DFT results

Ga_As–B_Ga in GaAs (charge -1, spin 1/2, about Cs symmetry, nucleus: As with 4 Ga at 2.46 Å, 8.01 Å from the atom with the most spin, mean of 2 alike) was studied in r²SCAN on HSE06 geometries (remark: the isotropic part lacks core polarization; in a test radical the isotropic part was over 25% off the all-electron value), where its isotropic ⁷⁵As hyperfine coupling a equals 18.1 MHz and its axial ⁷⁵As hyperfine coupling b (A∥ = a + 2b) equals 8.77 MHz.